## gaseous Ge(dmamp), name: (1-dimethylamino-2-methyl-2-propoxo)germanium
B2GP-PLYP-D3(BJ)//ωB97X-D3(BJ) results
remark: not checked against measurements
vertical ionization energy: 5.33 eV
adiabatic ionization energy: 5.08 eV
adiabatic electron affinity (the anion is rearranged): 0.06 eV
anion vertical detachment energy (the anion is rearranged): 0.83 eV

## SiO2 (amorphous, dried, strained exposed Si, 1.4 free OH/nm²), reaction PH2(tBu) → C4H10P* + H* (by P-H scission, with the H going to the surface's O, opening one of the surface's Si-O bonds; PH2(tBu) = (tert-butyl)phosphine), 1.45 nm² cell
ωB97M-V//r²SCAN+rVV10 results
remark: not checked against measurements; one patch of a glass that a learned potential made; the slab has a lower form
reaction energy (from the separated reactants to the adsorbed products): -1.33 eV

## silicon (001)-2x1 passivated with chlorine except at the sites involved, reaction SiH3Cl(g) → SiH2Cl* + H* (dissociative adsorption) at the two atoms of one dimer (bare Si and bare Si), 2.36 nm² cell
r²SCAN+rVV10 results
remark: its k-points omit Γ, so the gap may be too wide
calculated gap of the thin slab with its surface states (before the step): 1.16 eV
calculated gap of the thin slab with its surface states (at the transition state): 1.60 eV
calculated gap of the thin slab with its surface states (with the products adsorbed): 1.84 eV

## one Cl atom replacing one O atom in a-InGaZnO4, at an O site originally bonded to Ga at 1.82 Å, Zn at 2.01 Å, In at 2.11 Å
hybrid DFT (HSE06) results
remark: a learned potential made the glass; not checked against measurements; one site in one model; the ion has left its site, so it's more like an interstitial near a neutral vacancy
transition level below conduction band (+1/-1): -0.50 eV

## carbon-depositing step CCHC(C)CHCCHC* → CHCCHC(C)CHC* + C* on the (10-11) face of ruthenium
harmonic transition-state theory on rev-vdW-DF2 results
remark: this method missed its lab check on barriers
log10 of the forward rate constant in s⁻¹ (200 °C): 1.0
log10 of the forward rate constant in s⁻¹ (300 °C): 3.2
log10 of the forward rate constant in s⁻¹ (400 °C): 4.7
log10 of the backward rate constant in s⁻¹ (300 °C, per site at unit coverages): 0.2

## dissociation of adsorbed SiF2CH3 into SiFCH3* and F* on Si-terminated t-MoSi2(112) (tetragonal)
r²SCAN+rVV10//rev-vdW-DF2 results
remark: the same calculation in rev-vdW-DF2 missed its lab check; no saddle was found on the path
energy of the proposed path's top above the adsorbed reactant: 0.33 eV

## an interstitial O2 molecule in amorphous Ga2O3, at a site beside a void where it rests at charge 0 as a triplet O2 molecule, with O bonded to no metal, and O bonded to no metal
hybrid DFT (HSE06) results
remark: a learned potential made the glass; not checked against measurements, and a related check on crystals missed; one site in one model
transition level below conduction band (0/-2): 1.31 eV
transition level below conduction band (0/-1): 1.04 eV
transition level below conduction band (-1/-2): 1.57 eV

## uncovered (110) face of molybdenum, C atom (in C3H7Si; bonded to 2 H, C and Si) of reacted Si(nPr)Cl3 (split into C3H7Si (on Mo) and 3 × Cl (on Mo)), coverage 0.89 per nm²
RPBE ΔSCF on r²SCAN+rVV10 geometries results
remark: not checked against measurements; other products may be lower
core-level C 1s binding-energy shift (relative to C bonded to 2 H, C and Si in gaseous Si(nPr)Cl3, after adding the adsorbate-free surface's work function): -2.21 eV

## amorphous multicomponent oxide with In, Ga and Zn cations in a mole ratio of 4:1:1, O atom (bonded to 3 In and 1 Zn at 2.01 to 2.33 Å), defect-free, quenched sample 3
LAK on r²SCAN geometries results
remark: such values missed their lab check; a learned potential made the glass
quadrupole coupling C_Q of ¹⁷O: 2.06 MHz

## pristine (001) facet of m-HfO2, S atom (in SH; bonded to H, and to Hf of the surface; accepting an H bond from O) of reacted H2S (split into SH (on Hf) and H (on O)), coverage 0.95 per nm²
r²SCAN on r²SCAN+rVV10 geometries results
remark: the surface is metastable, as it has a lower form; other products may be lower
Bader charge of S (ground state): -0.54 e
Bader charge of S (with the core hole, counting its charge): -0.33 e
adsorbate's gain of Bader electrons with the core hole (which overstates the charge transfer): 0.28

## tetragonal SnO, Sn-site C
r²SCAN+rVV10 with HSE06 band edges results
remark: this method missed its lab check
only stable charge: 0.00 e

## 4H-SiC, C interstitial, 4H polytype, charge -1, spin 1/2, about Cs symmetry, nucleus: Si with 4 C at 1.78 to 1.90 Å, 1.78 Å from the atom with the most spin, the higher in isotropic coupling's size of 2 such
PBEsol on HSE06 geometries results
remark: the isotropic part lacks core polarization
isotropic ²⁹Si hyperfine coupling a: 23.9 MHz
axial ²⁹Si hyperfine coupling b (A∥ = a + 2b): 0.40 MHz

## zinc blende GaN with Be on 12.5% of the cation sites and compensating vacancies on 4.17% of the N sites, stress-free, one quasi-random Ga42Be6N46 cell
r²SCAN+rVV10 results
remark: not checked against measurements
lattice constant a: 4.449 Å

## In2O3 in the amorphous phase, In atom (bonded to 5 O at 2.02 to 2.60 Å), defect-free, quenched sample 1
r²SCAN with semicore states results
remark: such values missed their lab check, which had only other elements; a learned potential made the glass; the sign means little, as η is near 1
quadrupole coupling C_Q of ¹¹⁵In: -334 MHz

## wurtzite AlN (space group P63mc), Mn on Al's site, charge +2, 2 unpaired electrons, no free-carrier scattering, 1e20 defects/cm³
r²SCAN + T-matrix and Boltzmann transport results
remark: this method missed its lab check on dopants that give free carriers; leaves out scattering by the defect's spin or reorientation
mean phonon-defect scattering rate from the mass change alone (2 THz): 0.13 ns⁻¹
mean phonon-defect scattering rate from the mass change alone (3 THz): 0.81 ns⁻¹
mean phonon-defect scattering rate from the mass change alone (4 THz): 3.4 ns⁻¹
mean phonon-defect scattering rate from the mass change alone (6 THz): 49 ns⁻¹
mean phonon-defect scattering rate from the mass change alone (8 THz): 52 ns⁻¹
mean phonon-defect scattering rate from the mass change alone (12 THz): 40 ns⁻¹

## O3 adsorbed on bare Cu(111), coverage 1.14 per nm², intact
r²SCAN+rVV10 results
remark: at best metastable, as a reacted form is lower in r2SCAN+rVV10
deformation energy of the surface: 0.22 eV
deformation energy of the adsorbate: 1.21 eV
interaction energy of the deformed adsorbate and surface: -4.36 eV
nonlocal dispersion term of the adsorption energy: -0.24 eV
zero-point energy change on adsorption: 0.01 eV
highest harmonic wavenumber of the adsorbate: 799 cm-1

## amorphous indium zinc oxide with an atomic In:Zn ratio of 1:3, Zn atom (bonded to 3 O; to 4 O without the defect; 1.54 Å from the defect) at an O vacancy (charge 0; the missing O was bonded to 4 Zn; nearest metals Zn at 1.5 Å, Zn at 1.9 Å, Zn at 2.2 Å, Zn at 2.3 Å and Zn at 3.3 Å)
DFT (r2SCAN) results
remark: not checked against measurements; a learned potential made the glass; includes a lasting rearrangement of the glass; with the core hole its sign may differ
initial-state Zn 1s binding-energy shift (relative to its element's mean in the defect-free film): 0.57 eV
initial-state Zn 1s binding-energy shift (relative to the same atom without the defect): 0.95 eV

## hydroxylated α-Al2O3(0001) slab carrying 15.3 bridging OH groups per square nanometer of surface, Zn atom (in C2H5Zn; bonded to C, and to 3 O of the surface) of the adsorbed product of the step O-H* + ZnEt2 → O-ZnEt* + C2H6, coverage 0.73 per nm²
r²SCAN ΔSCF on r²SCAN+rVV10 geometries results
remark: its lab check passed, but had no case like this; its calibration, in a metal, may not carry over; the product may have lower forms
core-level Zn 2p3/2 binding energy (from the vacuum level of the adsorbate-free surface, calibrated to one measured line): 1025.62 eV

## F-terminated m-HfO2(-111) (18.3 F nm⁻²), reaction Hf* + 4 F* + 2 CO(g) → Hf vacancy + HfF4(CO)2(g) at a top Hf atom (originally bonded to already come out onto the surface, 6.3 Å from its site, and has 6 F), in a rebuilt form of the surface, 1.31 nm² cell
r²SCAN+rVV10 results
remark: not checked against measurements; the surface has many rebuilt forms, and lower ones may exist; the surface is metastable, as it has a lower form
overall reaction energy per atom removed: 2.19 eV